First-principles data

## amorphous InGaZnO₄, 13 O atoms (those within 4 Å of the defect) at an O vacancy (charge 0; the missing O was bonded to 1 In and 3 Ga; nearest metals Ga at 1.8 Å, Ga at 2.3 Å, Ga at 2.3 Å, In at 2.4 Å and Ga at 3.6 Å)
DFT-r2SCAN results
remark: not checked against measurements; a learned potential made the glass; it may ionize in a larger cell
average initial-state O 1s BE shift vs. the same atoms in the defect-free cell: 0.08 eV

## (102) twin boundary in monoclinic ZrO₂
DFT-r2SCAN results
remark: not checked against measurements
work of separation: 1.97 J/m^2

## Mo_6 adsorbed on F-covered α-cristobalite SiO₂(101) (4.9 F/nm²), most stable isomer not lying flat on the surface
r2SCAN+rVV10 results
closest Mo···Mo contact within the cluster: 2.22 Å
shortest distance to a surface F atom: 2.23 Å
Bader charge transfer from the cluster to the support (positive when the cluster loses electrons): 1.05 e
Hirshfeld net spin population N↑ − N↓ of the cluster: 0.0 μB
cluster adhesion energy referenced to the unrelaxed gas-phase cluster in its supported shape (positive means bound): 2.67 eV

## RhO(acac) adsorbed on Rh(111), acac: acetylacetonate
RPBE//rev-vdW-DF2 results
remark: the same calculation in rev-vdW-DF2 missed its lab check
E_form using solid Rh and CH₄, H₂O and H₂ gases as references: 8.02 eV

## non-crystalline In–Ga–Zn oxide with [In]:[Ga]:[Zn] = 2:1:3, Ga atom (neighbours O at 1.83, 1.88 and 1.88 Å; H at 1.58 Å; nearest metal Zn at 2.89 Å; 1.58 Å from the defect) at an O vacancy holding one H (charge +1; as H on metal; the missing O was bonded to 1 In, 2 Ga and 1 Zn; nearest metals Ga at 1.8 Å, Zn at 2.0 Å, Ga at 2.3 Å, In at 2.6 Å and In at 3.3 Å)
r2SCAN ΔSCF results
remark: not checked against measurements; a learned potential made the glass; without the cell's charged background, about 0.2 eV higher per unit of positive charge
gallium 2p core-level binding energy minus its mean value in the film without defects: 0.08 eV

## chromium–gold neutral-atom pair in isolation, lowest-energy state found, zero impact parameter, as a function of c.m. collision energy
scalar-relativistic PBE0 results
remark: not checked against measurements
r_min(E = 1 eV): 1.909 Å
r_min(E = 3 eV): 1.805 Å
r_min(E = 10 eV): 1.608 Å
r_min(E = 30 eV): 1.376 Å
r_min(E = 100 eV): 1.098 Å
r_min(E = 300 eV): 0.867 Å

## a-Si₃N₄ with an areal density of 4.3 per nm² for NH₂ and 4.3 per nm² for NH, reaction N-H* + SiMe3(OMe) → N-SiMe3* + MeOH (SiMe3(OMe) = methoxytrimethylsilane), in-plane cell area 1.16 nm²
ωB97M-V//r2SCAN+rVV10 results
remark: r2SCAN+rVV10 missed its lab check on barriers; a higher saddle may lie on the way; its edge-sharing tetrahedra may be unusually reactive; one patch of a glass that a learned potential made; the slab has a lower form
surface reaction barrier starting from the adsorbed state: 1.52 eV
apparent activation energy relative to the separated reactants: 0.72 eV

## non-crystalline In–Ga–Zn oxide with [In]:[Ga]:[Zn] = 5:1:3, O atom (bonded to 2 In and 1 Ga at 2.00 to 2.09 Å), defect-free, melt-quenched sample 4
DFT-r2SCAN results
remark: such values missed their lab check; a learned potential made the glass
C_Q (e²qQ/h) of ¹⁷O: 3.16 MHz
quadrupolar asymmetry parameter η_Q: 0.70

## gas-phase dissociative ionization e⁻ + SnMe2I2 → SnMe2I + I⁺ + 2 e⁻
B2GP-PLYP-D3(BJ)//ωB97X-D3(BJ) results
remark: not checked against measurements
thermochemical threshold E_th(0 K): 13.12 eV

## Si₂H₆* → 2 SiH₃* on O-precovered Ru(0001) (5.9 O/nm²), slab cell with a surface area of 1.02 nm²
harmonic transition-state theory on r2SCAN+rVV10//rev-vdW-DF2 results
remark: the same calculation in rev-vdW-DF2 missed its lab check on clean surfaces' barriers
log10(k_rev/s⁻¹) at 300 °C, per site at unit coverages: 6.8
log10 of the reactive sticking probability at 300 °C, assuming no blocking by the layer: 0.0

## CH₃NHCHCH₂(ads) → CH₃NHCCH₂(ads) + H(ads) on the Co(0001) surface
r2SCAN+rVV10//rev-vdW-DF2 results
remark: the same calculation in rev-vdW-DF2 missed its lab check
E_TS − E_IS, with the adsorbed reactant as initial state: 0.55 eV
apparent activation barrier, referenced to the gas-phase reactant: -1.08 eV

## Al(N(CH3)2)Cl adsorbed on Al-terminated γ-TiAl(110)
rev-vdW-DF2 results
net Bader charge of the adsorbate: -0.67 e
adsorbate-induced work function change, one adsorbate per 1.37 nm²: -0.05 eV
highest adsorbate normal-mode frequency (harmonic approximation): 2987 cm⁻¹

## amorphous In-Ga-Zn oxide (In:Ga:Zn = 1:1:2), O atom (bonded to 1 In, 1 Ga and 1 Zn; 3.05 Å from the defect) at an O vacancy (charge 0; the missing O was bonded to 2 Ga and 1 Zn; nearest metals Ga at 1.6 Å, Ga at 1.6 Å, Zn at 2.4 Å, Zn at 3.2 Å and Zn at 3.6 Å)
DFT-r2SCAN results
remark: such values missed their lab check; a learned potential made the glass
C_Q (e²qQ/h) of ¹⁷O: 5.26 MHz
quadrupolar asymmetry parameter η_Q: 0.52

## gas-phase dissociative electron attachment e⁻ + GeH3(NMe2) → GeH2(NMe2)⁻ + H
B2GP-PLYP-D3(BJ)//ωB97X-D3(BJ) results
remark: not checked against measurements
thermochemical threshold E_th(0 K): 1.84 eV

## bcc Mo(110) / Al-terminated Cmmm Al2Ti(001) junction, stacking from bottom to top, 14:4 coincidence cell, strain ≤ 2.4%, close-packed rows rotated by 5° from one crystal to the next
DFT-r2SCAN results
remark: an idealized interface
interlayer separation at the Mo/Al₂Ti interface, Mo underneath: 2.24 Å
smallest Mo–Al spacing between the lower Mo and the upper Al₂Ti: 2.55 Å

## perovskite SrTiO3, (110) film clamped to the lattice of SrIrO3, space group Cc, pseudocubic axes a ≤ b
r2SCAN+rVV10 results
remark: not checked against measurements; the cell is polar, so this may be a frozen ferroelectric's response; its symmetry isn't settled; omits the quantum motion that keeps real SrTiO3 non-polar
ionic contribution to the polarization based on formal charges: 14.3 μC/cm²

## Al(CH₃)₂I* fragmentation step giving Al(CH₃)I* + CH₃* on an Mo(111) slab
r2SCAN+rVV10//rev-vdW-DF2 results
remark: this method puts whole depositions too far uphill
reaction energy with each species adsorbed separately: 0.02 eV

## orthorhombic Lu₃Ge₄ (space group Cmcm), relaxed using the r2SCAN functional, a the shortest axis and c the longest
LAK results
G/A (ballistic) across (111): 0.311 ×10¹⁵ S/m²

## otherwise Cl-passivated Si(001)-(2 × 1) surface, reaction AlCl3(g) → AlCl2* + Cl* (dissociative adsorption) at the two atoms of one dimer (bare Si and bare Si), A_cell = 2.36 nm²
r2SCAN+rVV10 results
TS bond length of the new Al-Si bond: 2.47 Å
TS bond length of the new Cl-Si bond: 2.10 Å
TS bond length of the scissile Al-Cl bond: 3.03 Å

## non-crystalline In–Ga–Zn oxide with [In]:[Ga]:[Zn] = 1:2:1, O atom (bonded to 1 In and 2 Ga; 2.73 Å from the defect) at an O vacancy holding one H (charge -1; as H on metal; the missing O was bonded to 1 In, 2 Ga and 1 Zn; nearest metals Zn at 1.8 Å, In at 2.2 Å, Ga at 2.4 Å, Ga at 3.1 Å and Zn at 3.4 Å)
HSE06 on r2SCAN geometries results
remark: such values missed their lab check; a learned potential made the glass; it may ionize in a larger cell; metals trap two of the electrons, and in HSE06 such forms are almost never as stable as charge +1
C_Q (e²qQ/h) of ¹⁷O: 5.58 MHz

## m-HfO₂, Cᵢ, charge -1, spin 1/2, about C1 symmetry, nucleus: O with 3 Hf at 2.03 to 2.15 Å, 2.65 Å from the atom with the most spin
r2SCAN on HSE06 geometries results
remark: this charge is never the stable one
e²qQ/h for ¹⁷O: 0.91 MHz
local spin population from Voronoi analysis: 0.038 electrons

## β-Ga2O3 (space group C2/m), Na on Ga's site, charge -2, on the Ga site with 6 O at 1.94 to 2.07 Å, atom: Ga with 6 O at 1.87 to 2.13 Å, 3.0 Å from the defect
DFT-r2SCAN results
QTAIM atomic charge of Ga in the ground state: 1.99 e
Δq_Bader(Ga) relative to the pristine bulk: -0.01 e

## SiH₂F(ads) → SiH₂(ads) + F(ads) on the W(110) surface
r2SCAN+rVV10//rev-vdW-DF2 results
remark: not checked against measurements
reaction energy with each species adsorbed separately: 0.27 eV

## Pt(111) (clean) vs. a-SiO₂ (4.1 OH nm⁻²), initial uptake of HfCl4 after the inhibitor trimethoxy(propyl)silane (100 Pa; a layer with a one-molecule gap in each cell wherever it stays), precursor partial pressure 10 Pa
transition-state theory on rev-vdW-DF2//r2SCAN+rVV10 (no better than guessing on published processes) results
remark: this method missed its lab check on sticking probabilities; first steps on ideal surfaces, not a film's selectivity; one patch of a glass that a learned potential made; the limits are for a further step that takes 1 s or no time; the slab has a lower form; this approach missed its lab check on selectivity; uptake on Pt(111) is rough
minimum log10 ratio of the uptake rate on Pt(111) to that on SiO₂ at 250 °C: -2.8
minimum log10 ratio of the uptake rate on Pt(111) to that on SiO₂ at 350 °C: -4.3
upper limit of the common logarithm of the uptake rate on Pt(111) divided by that on SiO₂, 250 °C: 0.4
upper limit of the common logarithm of the uptake rate on Pt(111) divided by that on SiO₂, 350 °C: 1.0

## amorphous In-Zn-O with In:Zn = 1:1, O atom (bonded to 4 In; 2.85 Å from the defect) at interstitial H (charge +1; as a hydroxyl; nearest metals In at 2.3 Å, Zn at 2.5 Å, In at 2.6 Å, In at 2.6 Å and In at 2.9 Å)
LAK on r2SCAN geometries results
remark: such values missed their lab check; a learned potential made the glass
C_Q (e²qQ/h) of ¹⁷O: -1.55 MHz

## monoclinic ZrHfO₄ (space group Pc), Ga_Hf, polar orthorhombic phase, Hf and Zr in alternate (001) planes, charge -2, spin 1/2, about C1 symmetry, nucleus: O with 2 Zr at 2.06 to 2.16 Å and 1 Hf at 2.09 Å, 2.67 Å from the atom with the most spin
r2SCAN on HSE06 geometries results
remark: this charge is never the stable one
local spin population from Voronoi analysis: 0.043 electrons

## orthorhombic Os₃MgB₄ (space group Cmcm), r2SCAN-relaxed structure, a < c < b
PBEsol + Boltzmann transport with a constant relaxation time results
remark: the same calculation in r2SCAN missed its lab check on Hall coefficients for a constant mean free path; so anisotropic that a polycrystal's value can lie far from the mean
ordinary Hall effect (OHE) coefficient in a weak a-axis magnetic field at 295 K (negative for electrons): -3.60 ×10⁻¹⁰ m³/C
ordinary low-field Hall coefficient R_H for B ∥ b at 295 K (negative for electrons): 1.89 ×10⁻¹⁰ m³/C
low-field ordinary R_H (295 K, H ∥ c): -3.17 ×10⁻¹⁰ m³/C
direction-averaged initial slope dρ_H/dB of the ordinary Hall resistivity at 295 K (negative if electron-like): -1.63 ×10⁻¹⁰ m³/C

## amorphous SiC:H with a hydrogen content of 42 at.% (simulation cell Si₄₀C₄₄H₆₀), reaction Si-Si + HCl → Si-Cl + H-Si of one molecule with one Si-Si bond, at one 2.49 Å bond picked for a low product, with the attacked Si bonded to 1 H, 2 C and 1 Si, and the leaving Si to 3 C and 1 Si at angles of 98°, 107° and 135° to the bond, in the product
r2SCAN+rVV10 results
remark: the glass is a bond-switching model
attacked silicon to leaving silicon distance: 3.96 Å
separation between the Si under attack and the incoming molecule's Cl: 2.06 Å
interatomic distance between the reacting molecule's Cl and the migrating H: 2.58 Å
separation between the departing silicon and the hydrogen being transferred: 1.47 Å

## scandium–hafnium neutral-atom pair in isolation, lowest-energy state found, zero impact parameter, as a function of c.m. collision energy
scalar-relativistic Hartree-Fock results
remark: not checked against measurements
r_min(E = 300 eV): 0.841 Å
r_min(E = 1000 eV): 0.611 Å
r_min(E = 3000 eV): 0.4361 Å

## Ru(tmm)(CO)2 adsorbed on Al-terminated RuAl(100), tmm: trimethylenemethane
rev-vdW-DF2 results
remark: a bond is so stretched that an adsorbate may be little more than its pieces
nearest-neighbour Ru_ads–Al_surf distance: 2.46 Å
shortest bond between an Ru atom of the adsorbate and an Ru atom of the surface: 3.05 Å
nearest-neighbour C_ads–Al_surf distance: 2.11 Å
length of the longest C-C bond within the adsorbed species: 1.46 Å
longest Ru-C bond length in the adsorbate: 1.90 Å
C-O bond length of the adsorbed species: 1.17 Å

## perovskite SrTiO₃ with 2 Nb substituting for Ti and 1 Sr vacancy per 8 formula units, stress-free P2 structure, lowest-energy arrangement identified
HSE06 on r2SCAN+rVV10 geometries results
remark: not checked against measurements
calculated energy gap: 3.36 eV

## gaseous Al(CH3CH(CH2)CH3)2(EtCp)
PBE0-D3(BJ) results
shortest Al-C distance from centre to ligand: 1.983 Å
longest distance from the central Al to a coordinated C: 2.327 Å
Knizia IAO charge on the central Al atom: 1.09 e
q_Bader of the central Al: 2.31 e